First-principles data

Calculations on cubic iron(110) with a hexagonal boron nitride (0001) overlayer with r2SCAN+rVV10 (remark: an idealized interface; this method failed its lab check) yield an inverse interface capacitance with relaxed ions of -4.5 m²/F and an added equivalent oxide thickness with relaxed ions of -1.6 Å.
With r2SCAN+rVV10, we obtain for P-3m1 Ca(OH)2(0001) on Fm-3m Ir(111) (remark: an idealized interface; this method failed its lab check) an inverse interface capacitance with relaxed ions of -6.4 m²/F and an added equivalent oxide thickness with relaxed ions of -2.2 Å.
With r2SCAN+rVV10, we obtain for germanium(001) with an epitaxial SrTi<sub>0.25</sub>Zr<sub>0.75</sub>O<sub>3</sub> overlayer, with 6 added O atoms (remark: it rests on a soft mode; an idealized interface; not checked against measurements) an inverse interface capacitance with relaxed ions of 6.4 m²/F and an added equivalent oxide thickness with relaxed ions of 2.2 Å.
With r2SCAN+rVV10, we obtain for cubic hafnium nitride (100) with a tetragonal lanthanum oxyfluoride (001) overlayer (remark: an idealized interface; this method failed its lab check) an inverse interface capacitance with relaxed ions of -0.1 m²/F and an added equivalent oxide thickness with relaxed ions of 0.0 Å.